Q: What does LDA give for charge-compensated Mg-doped tetragonal HfO₂ (P42/nmc) with Mg on 6.25% of cation sites and vacancies on 3.12% of O sites (in-plane cell vectors of the polar phase's (001) plane scaled by -2% biaxial strain, own orientation of lowest energy, one special quasi-random Hf₃₀Mg₂O₆₂ cell) (remark: not checked against measurements; the tetragonal cell is distorted, and is tetragonal only on average)?
A: The shortest edge of the pseudocubic cell is 4.882 Å, the middle edge of the pseudocubic cell is 5.052 Å and the longest edge of the pseudocubic cell is 5.104 Å.

Task: estimate the PBEsol result for polar orthorhombic (Pca21) HfO2 with Sn on 6.25% of the cation sites (clamped to the polar phase's (111) plane at -2% biaxial strain, in its own lowest orientation, one quasi-random Hf30Sn2O64 cell) (remark: not checked against measurements).
Answer: shortest edge of the pseudocubic cell 4.987 Å, middle edge of the pseudocubic cell 5.003 Å and longest edge of the pseudocubic cell 5.188 Å

Task: estimate the r²SCAN result for La/V co-substituted HfO₂ (monoclinic, P21/c) with cation fractions of 9.38% and 9.38%, respectively (stress-free, Hf₂₆La₃V₃O₆₄ SQS supercell, one configuration) (remark: not checked against measurements).
Answer: shortest edge of the pseudocubic cell 5.143 Å, middle edge of the pseudocubic cell 5.179 Å and longest edge of the pseudocubic cell 5.391 Å

Task: estimate the LDA result for tetragonal ZrO₂:Ga,V (P42/nmc, 3.12% Ga and 3.12% V relative to all cations) (stress-free, Zr₃₀GaVO₆₄ SQS supercell, one configuration) (remark: not checked against measurements).
Answer: shortest edge of the pseudocubic cell 5.023 Å, middle edge of the pseudocubic cell 5.038 Å and longest edge of the pseudocubic cell 5.099 Å